| compound | space group | system | functional | remark | WF [eV] |
|---|---|---|---|---|---|
| (110) Ti2NbC surface | C2/m | d_slab = 10.3 Å | r2SCAN+rVV10 | - | 3.39 |
| CaLaSe2 | I41/amd | (001) surface, 8.9 Å film | DFT-PBEsol | doubtful | 2.47 |